{"formula": "cesium thallium fluoride (CsTlF2)", "sg": "No. 59", "case": "(0 1 1)-oriented surface", "xc": "r²SCAN+rVV10", "ionization potential (IP) [eV]": 5.54}
{"formula": "2H-lead(II) iodide (0001) surface", "xc": "rev-vdW-DF2", "ionization potential (IP) [eV]": 6.46}
{"formula": "strontium peroxide (SrO2)", "sg": "No. 139", "case": "(0 0 1)-oriented surface", "xc": "r²SCAN+rVV10", "ionization potential (IP) [eV]": 5.11}
{"formula": "polonium dioxide (PoO2)", "sg": "No. 225", "case": "(3 3 1)-oriented surface", "xc": "r²SCAN+rVV10", "ionization potential (IP) [eV]": 5.68}
{"formula": "MgI2", "sg": "P-3m1", "case": "(0001) surface", "xc": "r²SCAN+rVV10", "ionization potential (IP) [eV]": 6.45}
{"formula": "barium yttrium nickel oxide (BaY2NiO5)", "sg": "No. 127", "case": "(1 0 1)-oriented surface, spin-unpolarized", "xc": "r²SCAN", "ionization potential (IP) [eV]": 3.70}
{"formula": "MgPt3O6", "sg": "Cmmm", "case": "(021) surface", "xc": "r²SCAN", "ionization potential (IP) [eV]": 5.98}
{"formula": "HfGeS4 (0 0 1) surface", "sg": "No. 12", "xc": "r²SCAN+rVV10", "ionization potential (IP) [eV]": 6.95}
{"formula": "PtS", "sg": "P42/mmc", "case": "(101) surface", "xc": "r²SCAN+rVV10", "ionization potential (IP) [eV]": 5.66}
{"formula": "Th2CTeSe (11-20) surface", "sg": "No. 156", "xc": "r²SCAN+D4", "ionization potential (IP) [eV]": 4.78}
{"formula": "La3CuSnS7", "sg": "P63", "case": "(10-10) surface", "xc": "r²SCAN", "ionization potential (IP) [eV]": 5.70}
{"formula": "cesium niobate (CsNbO3)", "sg": "No. 139", "case": "(1 1 0)-oriented surface", "xc": "r²SCAN+rVV10", "ionization potential (IP) [eV]": 3.44}
{"formula": "baddeleyite-type NbON", "sg": "P21/c", "case": "(11-1) surface", "xc": "r²SCAN", "ionization potential (IP) [eV]": 6.53}
{"formula": "thorium nitride chloride (ThNCl)", "sg": "No. 129", "case": "(0 0 1)-oriented surface", "xc": "r²SCAN+rVV10", "ionization potential (IP) [eV]": 6.01}
{"formula": "TlBePS4 (1 0 0) surface", "sg": "No. 82", "xc": "r²SCAN+rVV10", "ionization potential (IP) [eV]": 6.29}
{"formula": "indium phosphide (InP)", "case": "(1 1 0)-oriented surface", "xc": "r²SCAN+rVV10", "ionization potential (IP) [eV]": 5.41, "lab value": "ionisation energy = 5.68 eV (single crystal, (110) face, photoelectric threshold)"}
{"formula": "magnesium beryllium fluoride (Mg2BeF6)", "sg": "No. 162", "case": "(10-12)-oriented surface", "xc": "r²SCAN", "ionization potential (IP) [eV]": 9.49}
{"formula": "2H-tin disulfide (0001) surface", "sg": "No. 164", "xc": "r²SCAN+rVV10", "ionization potential (IP) [eV]": 7.08, "lab value": "SnS2 (P-3m1): ionisation energy = 6.44 eV (single crystal, 300 K, slight surface contamination, possible band bending, XPS)"}
{"formula": "cesium palladium telluride (CsPdTe)", "sg": "No. 12", "case": "(1 0 0)-oriented surface", "xc": "r²SCAN+rVV10", "ionization potential (IP) [eV]": 2.44}
{"formula": "RbCaSb", "sg": "P4/nmm", "case": "(001) surface", "xc": "r²SCAN+rVV10", "ionization potential (IP) [eV]": 2.74}
{"formula": "potassium lanthanum zirconium oxide (KLaZrO4)", "sg": "No. 113", "case": "(0 0 1)-oriented surface", "xc": "r²SCAN", "ionization potential (IP) [eV]": 4.39}
{"formula": "sodium calcium bismuth oxide (Na3Ca2BiO6)", "sg": "No. 70", "case": "(0 1 0)-oriented surface", "xc": "r²SCAN+rVV10", "ionization potential (IP) [eV]": 4.50}
{"formula": "TaO(AsO4)", "sg": "No. 85", "case": "(0 0 1)-oriented surface", "xc": "r²SCAN+rVV10", "ionization potential (IP) [eV]": 9.32}
{"formula": "thallium scandium sulfide (TlScS2)", "sg": "No. 164", "case": "(0001)-oriented surface", "xc": "r²SCAN+rVV10", "ionization potential (IP) [eV]": 4.36}